DFT results

Q: What does r²SCAN give for Ag$_{3}$Au$_{2}$Zn$_{8}$ [No. 166]?
A: The density of states at the Fermi level with spin-orbit coupling is 0.25 per eV per atom.

Q: What does r2SCAN+rVV10 give for La$_{8}$SnBi$_{5}$ [No. 82]?
A: The density of states at the Fermi level with spin-orbit coupling is 0.63 per eV per atom.

Q: What does r²SCAN give for Y$_{2}$TaNi$_{9}$ [No. 123]?
A: The density of states at the Fermi level with spin-orbit coupling is 0.23 per eV per atom and the E$_{coh}$ with spin-orbit coupling is 4.96 eV/atom.

Q: What does r²SCAN give for VAu$_{3}$ [No. 129]?
A: The density of states at the Fermi level with spin-orbit coupling is 0.30 per eV per atom.